| Formula | System | Functional | Remark | Result |
|---|---|---|---|---|
| reaction Si(SiH3)(OH)2-SiH3 + OH⁻ (Si-Si cleavage, aqueous, Si cluster model) | 3 extra explicit H2O, [etchant] = 1 M, associative pathway | ωB97M-V/SMD//B3LYP-D4 | this method missed its lab check; the change with temperature is unreliable | Gibbs energy barrier at 80 °C (largest rise from the reactants or any minimum reached first) 45.4 kJ/mol; log10 of the Eyring rate per bond in s⁻¹ (80 °C, 1 mol/L of etchant) 6.2 |
| Sn–O bond cleavage in Sn(OH)3-OSn(OH)2CH3 (tin-oxo photoresist cluster model) by HCl in aqueous solution | pathway with the new ligand coordinating to the metal first, 3 additional explicit waters, preformed etchant complex at 1 mol/L | ωB97M-V/SMD//B3LYP-D4 | this method missed its lab check; the change with temperature is unreliable; the metal has fewer neighbors than in many solids, so may react far more easily than its film; the metal may hold too few waters; ωB97M-V's barriers on metals are below measured ones; forms with a further bridge, which can be much lower, were left out | Gibbs energy barrier at 80 °C (largest rise from the reactants or any minimum reached first) 32.5 kJ/mol; log10 of the Eyring rate per bond in s⁻¹ (80 °C, 1 mol/L of preassociated etchant) 8.1 |